Simulation summary

At the LDA level, monoclinic Ir3Co5Ti4 in Pm (remark: doubtful: it includes the strain energy of another functional's geometry) shows an enthalpy of mixing ΔH_mix from the Pnma end members TiIr2 and TiCo2 of -0.595 meV/atom.